At the transition-state theory on rev-vdW-DF2//r2SCAN+rVV10 level, tetrakis(dimethylamido)hafnium adsorbed on a full inhibitor layer of pyridine (bound by pyridine → pyridine*; 2.5 per nm²), less one molecule per cell, on bare Ru(0001) (1.57 nm² cell, gas at 10 Pa) (remark: not checked against measurements; with estimated vibrations) shows a base-10 logarithm of the equilibrium fractional coverage of the intact adsorbate at 250 °C, without reactions of -6.5.

At the transition-state theory on ωB97M-V//r2SCAN+rVV10 level, tetrakis(dimethylamido)hafnium adsorbed on a full inhibitor layer of butylphosphonic acid (bound by BuPO3H2 + OH* → PC4H10O3* + H2O; 0.7 per nm²) on methylated amorphous SiO$_2$ with 2.8 Si-CH$_3$/nm² and 1.4 OH/nm² (model of SiOCH) (at a gas pressure of 10 Pa, in a 1.45 nm² simulation cell) (remark: not checked against measurements; one patch of a glass that a learned potential made; the slab may have a lower form; with estimated vibrations) shows a base-10 logarithm of the equilibrium fractional coverage of the intact adsorbate at 250 °C, without reactions of -7.6.

According to transition-state theory on r2SCAN+rVV10, tetrakis(dimethylamido)hafnium adsorbed on a full inhibitor layer of methoxytrimethylsilane (bound by SiMe3(OMe) → SiC4H11O* + ½ H2; 2.7 per nm²) on clean (110) surface of tungsten (at a gas pressure of 10 Pa, in a 1.48 nm² simulation cell) (remark: not checked against measurements; with estimated vibrations) has a base-10 logarithm of the equilibrium fractional coverage of the intact adsorbate at 250 °C, without reactions of -9.7.

At the transition-state theory on r2SCAN+rVV10 level, ethanol adsorbed on β-Si$_3$N$_4$(0001) with 6.0 OH/nm² and 6.0 NH/nm² (at a gas pressure of 10 Pa, in a 1.50 nm² simulation cell) (remark: not checked against measurements; the slab has a lower form) shows a base-10 logarithm of the equilibrium fractional coverage of the intact adsorbate at 250 °C, without reactions of -5.6.